First-principles data

According to vdW-DF2, a Sb_Fe center in L12 Fe3Pt (sublattice concentration 1/24) (remark: doubtful: it includes the strain energy of another functional's geometry) has a substitution energy of 0.8 eV. At the PET-MAD-S 1.6 (machine-learned potential) level, an Ag_Cu center in Cu2SiTe4 (P-42m) (sublattice concentration 1/8) shows a substitution energy of 0.2 eV. According to mBEEF, a neutral S vacancy (site 2 of 3) in MoVS3Se (Pmm2) (24-atom cell) has a density of states within about 0.4 eV of the Fermi level of 0.399 states/eV per atom. According to r2SCAN, a Mg_Ga^× center in MgLaGa2Al (I-4m2) (supercell of 25 atoms) has a mean outward shift of the defect site's first shell of neighbours of 0.075 Å and a largest shift of a host atom of 0.083 Å.